formula	symmetry	case	theory	remark	result
pristine Ru(0001)	-	N atom (bonded to C and Mo, and to Ru of the surface) of intact adsorbed Mo(NtBu)2(NMe2)2, coverage = 0.63/nm2	r2SCAN on r2SCAN+rVV10 geometries	partly dissociated, with a bond stretched by over 18%	atoms-in-molecules (AIM) charge on N in the ground state -1.09 e; final-state Bader charge of N, including the core-hole charge -1.11 e; Bader electrons gained by the adsorbate upon core-hole creation (overestimates the charge transfer) 0.89
OH-terminated anatase TiO2(001) (4.7 terminal OH nm⁻²)	-	N atom (in C6H18N3Zr; bonded to 2 C and Zr) of the adsorbed product of the step O-H* + Zr(NMe2)4 → O-Zr(NMe2)3* + HNMe2, coverage = 0.78/nm2	r2SCAN on r2SCAN+rVV10 geometries	the real surface's full reconstruction is left out; the product may have lower forms	atoms-in-molecules (AIM) charge on N in the ground state -1.27 e; final-state Bader charge of N, including the core-hole charge -1.21 e; Bader electrons gained by the adsorbate upon core-hole creation (overestimates the charge transfer) 0.29
monoclinic hafnium(IV) oxide	P21/c	complex of Ti replacing Hf and interstitial N, charge +3, atom: N with 3 O at 1.40 to 1.44 Å, 1 Ti at 2.29 Å and 2 Hf at 2.84 to 2.88 Å, part of the defect	r2SCAN	-	QTAIM atomic charge of N in the ground state 0.44 e
bare (10-10) face of GaN	-	surface N atom (bonded to 3 Ga, and to In of the adsorbate; level with the adsorbate-free surface's top heavy atom) beside intact adsorbed InMe3, coverage = 1.01/nm2	r2SCAN on r2SCAN+rVV10 geometries	at best metastable, as a reacted form is lower	atoms-in-molecules (AIM) charge on N in the ground state -1.57 e; final-state Bader charge of N, including the core-hole charge -1.32 e
β-Si3N4(0001) (6.0 NH2/nm², 6.0 NH/nm²)	-	surface N atom (bonded to H and Si, and to Si of the adsorbate; donating an H bond to N; 0.1 Å above the adsorbate-free surface's top heavy atom) beside the adsorbed product of the step N-SiH(NMe2)2* + H → N-Si(NMe2)2* + H2 (earlier: SiH(NMe2)3 binds at N-H and loses NMe2 as HNMe2), coverage = 0.67/nm2	r2SCAN on r2SCAN+rVV10 geometries	the product may have lower forms	atoms-in-molecules (AIM) charge on N in the ground state -2.00 e; final-state Bader charge of N, including the core-hole charge -1.60 e
bare TiN(100)	-	N atom (in C9H24N3Zr; bonded to 2 C and Zr) of the adsorbed product of the step Zr(NEtMe)4 → Zr(NEtMe)3* + NEtMe*, coverage 0.86 per nm²	r2SCAN on r2SCAN+rVV10 geometries	the product may have lower forms; the hole is probably overscreened in this small cell	final-state Bader charge of N, including the core-hole charge -1.20 e; Bader electrons gained by the adsorbate upon core-hole creation (overestimates the charge transfer) 0.75
AlN (aluminium nitride)	-	complex of Ca replacing Al and interstitial H, charge 0, atom: N with 1 H at 1.02 Å, 3 Al at 1.93 to 1.94 Å and 1 Ca at 2.23 Å, 1.0 Å from the defect	r2SCAN	-	QTAIM atomic charge of N in the ground state -2.04 e; Δq_Bader(N) relative to the pristine bulk 0.36 e
monoclinic ZrO2	P21/c	Hf on Zr's site next to N on O's site, charge -1, on the O site with 4 Zr at 2.15 to 2.27 Å, atom: N with 3 Zr at 2.12 to 2.19 Å, 1 Hf at 2.18 Å and 4 O at 2.60 to 2.72 Å, part of the defect	r2SCAN	-	QTAIM atomic charge of N in the ground state -1.68 e
Ti2AlC	P63/mmc	N trapped at a vacancy of Ti, N next to 2 Al and 2 Ti, one Al atom moved from its own site to a site of Ti	r2SCAN	-	QTAIM atomic charge q(N) -2.04 e; V_Bader(N) 17.9 Å³
α-cristobalite SiO2(101) surface with 4.9 single silanol groups per nm²	-	N atom (in C8H17FeN2; bonded to 2 C and Fe; accepting an H bond from O; one of 2 alike) of the adsorbed product of the step O-H* + Fe(iPr-amd)2 → O-Fe(iPr-amd)* + HiPr-amd (iPr-amd = N,N'-diisopropylacetamidinato), coverage = 0.61/nm2	r2SCAN on r2SCAN+rVV10 geometries	the product may have lower forms	atoms-in-molecules (AIM) charge on N in the ground state -1.37 e; range of initial-state N 1s core-level shifts among like atoms (max − min) 0.14 eV